With DFT-HSE06, we obtain for NaCuS2 (space group Pnnm) a calculated band gap of 1.40 eV.
With DFT-HSE06, we obtain for MnHfTaO6 (space group P42nm) a calculated band gap of 2.77 eV.